Computed values

[ωB97X-D3(BJ)] gaseous PbH3⁻, singlet, anion of: lead trihydride: distance between the central Pb atom and a coordinating H atom = 1.870 Å, θ(H–Pb–H) = 92 degrees
[ωB97X-D3(BJ)] gaseous PbH, name: lead monohydride: interatomic distance d(Pb-H) = 1.836 Å
[PBE0-D3(BJ)] gaseous PbH4: central-atom-to-ligand Pb-H distance = 1.747 Å, IAO atomic charge at the Pb centre = 0.43 e, atoms-in-molecules (AIM) charge of the central Pb atom = 0.98 e